Computed values

Σ43 (761)[-111] symmetric tilt grain boundary in fcc Cu
functional: r²SCAN
radius of the largest interstitial hole, to the nearest nucleus: 2.01 Å

the third transition state in the aqueous cleavage of the Sn-O bond of Sn(OH)3-OSn(OH)3 (a cluster model of SnO2) by two HF, 3 further explicit waters, etchant at 1 mol/L, its parts already together, a path on which the metal first binds the new group; at this point: Sn-O breaks
functional: ωB97M-V/SMD//B3LYP-D4
Sn-O Wiberg bond order (bond to the leaving group): 0.05
intrinsic atomic orbital charge on the central Sn: 2.04 e
intrinsic atomic orbital charge on the leaving O: -0.93 e

gas-phase reaction CuCl(CO) → CuCl + CO
functional: a collision-limit estimate on ωB97M-V//PBE0-D3(BJ)
remark: not checked against measurements; unsure, as CCSD(T) disagrees
log10 of an upper bound on the high-pressure rate constant in s⁻¹ (200 °C): 0.7
log10 of an upper bound on the high-pressure rate constant in s⁻¹ (300 °C): 3.6
log10 of an upper bound on the high-pressure rate constant in s⁻¹ (400 °C): 5.7

monoclinic hafnia, defect pair of Hf-site Si and an interstitial H atom, charge 0, spin 1/2, about C1 symmetry, nucleus: O with 1 H at 1.00 Å and 3 Hf at 2.16 to 2.23 Å, 2.89 Å from the atom with the most spin
functional: PBEsol on HSE06 geometries
remark: this charge is never the stable one
isotropic ¹⁷O hyperfine coupling a: -64.6 MHz
axial ¹⁷O hyperfine coupling b (A∥ = a + 2b): -14.1 MHz
quadrupole coupling eQVzz/h of ¹⁷O: -5.08 MHz
net spin on the atom (in its Voronoi cell): 0.080 electrons

S substituting for Si at the coincidence interface of Si-terminated NiSi2(111) with Ti-terminated TiN(111), one solute atom per 0.88 nm², matched at 7:12 surface cells, rotated by 10.9°, TiN strained by -2.8% and -2.8%
functional: r²SCAN
remark: not checked against measurements; an idealized interface, with no sites tried inside the TiN; the conductor would break within itself first
free-surface segregation energy from a substitutional site in bulk NiSi2 (negative if bound) (solute on the TiN fracture surface): -4.40 eV

molybdenum in Im-3m, no. 229, N trapped at a vacancy, N next to 5 Mo
functional: r²SCAN
Bader charge of N: -1.38 e
Bader volume of N: 10.0 Å³

tetragonal germania, Ge-site Y, charge -1, atom: Ge with 6 O at 1.82 to 1.94 Å, 2.9 Å from the defect
functional: PBEsol ΔSCF on r2SCAN geometries
remark: such values missed their lab check
core-level Ge 2p binding-energy shift (relative to the perfect crystal): -0.52 eV

H_fcc/Ru(0001) at θ_H = 1, C atom (in CHOS; bonded to H, O and S) of reacted COS (turned into CHOS (with H from the slab, on Ru)), coverage 0.99 per nm²
functional: PBEsol ΔSCF on r2SCAN+rVV10 geometries
remark: its lab check passed, but had no case like this; other products may be lower
core-level C 1s binding energy (from the Fermi level, calibrated to one measured line): 286.06 eV

clean GaN (10-10), reaction GaCl3(g) → GaCl2* + Cl* (dissociative adsorption; GaCl2 goes to the N atom and Cl to the Ga atom) at two bonded surface atoms (bare Ga and bare N), 1.32 nm² cell
functional: rev-vdW-DF2//r2SCAN+rVV10
remark: not checked against measurements
adsorption energy before reaction (negative if bound): -2.85 eV

surface reaction CHCCH_ads → CHC_ads + CH_ads over Rh(211)
functional: harmonic transition-state theory on rev-vdW-DF2
remark: this method missed its lab check on barriers; DFT didn't follow the whole path
log10 of the forward rate constant in s⁻¹ (200 °C): 6.5
log10 of the forward rate constant in s⁻¹ (300 °C): 7.7
log10 of the forward rate constant in s⁻¹ (400 °C): 8.5
log10 of the backward rate constant in s⁻¹ (300 °C, per site at unit coverages): 1.2

gas-phase dissociation PMe2(iPr)⁺ → PMe2 + iPr⁺
functional: ωB97M-V//ωB97X-D3(BJ)
remark: not checked against measurements
dissociation energy at 0 K: 2.53 eV

O adatom on Al/Sc-terminated Al3Sc(111)
functional: RPBE//rev-vdW-DF2
remark: the same calculation in rev-vdW-DF2 missed its lab check
formation energy (against H2O(g) and H2(g)): -1.74 eV

anatase TiO2 in I41/amd, interstitial H next to interstitial H, charge +2, C2h symmetry, local vibrational mode: the highest of 4, shared by the defect's H and H
functional: RPBE at r2SCAN's lattice
harmonic wavenumber: 3508 cm-1

amorphous In-Zn oxide (In:Zn = 1:2), O atom (bonded to 1 In and 3 Zn; 3.94 Å from the defect) at an O vacancy (charge +2; the missing O was bonded to 3 In and 2 Zn; nearest metals Zn at 2.2 Å, In at 2.4 Å, In at 2.4 Å, Zn at 2.4 Å and In at 2.6 Å)
functional: HSE06 on r2SCAN geometries
remark: such values missed their lab check; a learned potential made the glass
quadrupole coupling C_Q of ¹⁷O: 2.33 MHz

orthorhombic Pca2_1 Hf0.5Zr0.5O2 with La and Ga on 3.12% and 3.12% of the cation sites and compensating V_O on 1.56% of the O sites, stress-free, one quasi-random Hf15Zr15LaGaO63 cell, uniform polarization reversal with the polar and spacer layers swapping roles
functional: r2SCAN+rVV10
remark: not checked against measurements; the band's highest image may be no saddle; another path to the same state is lower
switching barrier: 90.0 meV per formula unit

gas-phase oxidative-addition pathway from IrCl(CO)2 + H2O to IrH(OH)Cl(CO)2
functional: r2SCAN-D4//ωB97X-D3(BJ)
remark: the same calculation in ωB97M-V missed its lab check on activation energies
activation enthalpy at 298 K (from separated reactants, singlet path): 13.2 kJ/mol

amorphous In-Zn oxide (In:Zn = 5:1), O atom (bonded to 3 In and 1 Zn; 3.10 Å from the defect) at interstitial H (charge -1; as H on metal; nearest metals In at 1.9 Å, In at 2.0 Å, In at 2.2 Å, In at 3.2 Å and Zn at 3.3 Å)
functional: HSE06 on r2SCAN geometries
remark: such values missed their lab check; a learned potential made the glass; usually not the lowest form at this charge
quadrupole coupling C_Q of ¹⁷O: -1.73 MHz

the reaction CH3CH2CH2CH2* → CH3CH2CH2CH* + H* on Si-terminated CoSi2(111)
functional: harmonic transition-state theory on r2SCAN+rVV10//rev-vdW-DF2
remark: the same calculation in rev-vdW-DF2 missed its lab check on barriers
log10 of the forward rate constant in s⁻¹ (200 °C): 8.3
log10 of the forward rate constant in s⁻¹ (300 °C): 9.0
log10 of the forward rate constant in s⁻¹ (400 °C): 9.5
log10 of the backward rate constant in s⁻¹ (300 °C, per site at unit coverages): 9.6

aluminum nitride, defect pair of Al-site Zr and an interstitial H atom, in its lowest form at each charge
functional: HSE
remark: not checked against measurements
change in formation energy at a hydrostatic volume change of -1.5% (charge 0): 228 meV
change in formation energy at a hydrostatic volume change of +1.5% (charge 0): -220 meV
change in formation energy at -2% biaxial strain in the (001) plane (charge 0): 471 meV
change in formation energy at +2% biaxial strain in the (001) plane (charge 0): -488 meV
change in formation energy at -1% strain under uniaxial stress along [100] in the most favourable orientation (charge 0): 60 meV
change in formation energy at +1% strain under uniaxial stress along [100] in the most favourable orientation (charge 0): -100 meV

gallium arsenide in F-43m, no. 216, O on As's site at the Ga core of the 90° Shockley partial, Burgers vector 1/6⟨112⟩, line along ⟨110⟩, glide plane (111), core structure: glide set, with the double-period reconstruction, one defect per 16.0 Å of line
functional: r²SCAN
remark: not checked against measurements
transition level above the bulk valence band (+1/-1, in the bulk): 0.71 eV

SiH3OCH(CH2N(CH3)2)(CH3) adsorbed on a nickel/silicon-terminated NiSi(111) slab
functional: detailed balance with unit sticking on r2SCAN+rVV10//rev-vdW-DF2
remark: the same calculation in rev-vdW-DF2 missed its lab check on binding energies; some starts fell apart, so it may be short-lived
log10 of the desorption rate constant in s⁻¹ (200 °C): 5.0
log10 of the desorption rate constant in s⁻¹ (300 °C): 7.2
log10 of the desorption rate constant in s⁻¹ (400 °C): 8.8

bixbyite indium(III) oxide in Ia-3, no. 206, In-site Bi, on the In site with 6 O neighbours at a mean 2.19 Å, net spin 0 μB at charge +2 and 1 μB at charge +1, in a metastable form at charge +2
functional: r2SCAN + one-dimensional multiphonon theory with HSE06 coupling
remark: from an extrapolated curve; near or past the s-wave limit, so it only shows fast capture; such values missed their lab check badly, and real capture can be far faster
direct multiphonon capture cross-section at 300 K (electron capture at charge +2): 5.7e-12 cm²

germanium dangling bond with two Si back-bonds and one Ge back-bond near the SiO2/Si0.75Ge0.25(001) interface, Si0.75Ge0.25 relaxed, 0.9 Å into the Si0.75Ge0.25 from interface 1, total charge +1, reaction: Ge-H + H on an anion → bare Ge + H2
functional: HISS + transition-state theory with a kT/h prefactor
remark: one path at one site in one model; the same calculation in HSE06 missed its lab check
log10 of the zero-point-corrected reverse rate per second (at 125 °C): 6.9
log10 of the zero-point-corrected reverse rate per second (at 400 °C): 9.6

reaction SiCl3CH2CHCH2(a) → SiCl2CH2CHCH2(a) + Cl(a) on RhSi(011) in the MnP structure with Si termination (axes b < a < c)
functional: RPBE//rev-vdW-DF2
remark: the reactant is unbound in this method, so this means little
activation barrier from the adsorbed reactant: 1.11 eV